{"compound": "RbBaAsS4", "space_group": "P21/m", "method": "r2SCAN+rVV10 shifted to the HSE06 gap", "static index of refraction (electronic only)": 2.08, "electronic contribution to the dielectric constant": 4.34, "n(589 nm)": 2.17, "optical birefringence (λ → ∞)": 0.050, "refractive-index anisotropy at 589 nm": 0.067, "V-number": 17}
{"compound": "Tl3NpBr2F6", "space_group": "P-3m1", "method": "r2SCAN shifted to the HSE06 gap", "static index of refraction (electronic only)": 1.98, "electronic contribution to the dielectric constant": 3.93, "n(589 nm)": 2.06, "optical birefringence (λ → ∞)": 0.102, "refractive-index anisotropy at 589 nm": 0.077, "photon energy at which the direct absorption coefficient reaches 1 μm⁻¹ [eV]": 1.41}